trigonal CsRbTiF6 (space group P312, trigonal) / r2SCAN meta-GGA / 2p-projected electron count per F site in the occupied bands: 5.6 / fluorine 2p band centre (filled states only, valence band top at zero): -1.07 eV
monoclinic Ba2CuMgCr2F14 (space group C2/c, monoclinic) / r2SCAN+U / 2p-projected electron count per F site in the occupied bands: 5.7 / fluorine 2p band centre (filled states only, valence band top at zero): -3.60 eV
Sc2AuC (space group P63/mmc) / r2SCAN meta-GGA / 3d-projected electron count per Sc site in the occupied bands: 1.8 / 5d-projected electron count per Au site in the occupied bands: 9.7 / occupied Au 5d band center relative to the Fermi level: -5.03 eV / 2p-projected electron count per C site in the occupied bands: 3.5 / occupied C 2p band center relative to the Fermi level: -2.27 eV
La2ZnVO6 (space group P21/c) / r2SCAN+U / 3d-projected electron count per V site in the occupied bands: 2.9 / vanadium 3d band centre (filled states only, valence band top at zero): -3.53 eV / 2p-projected electron count per O site in the occupied bands: 4.9 / oxygen 2p band centre (filled states only, valence band top at zero): -3.42 eV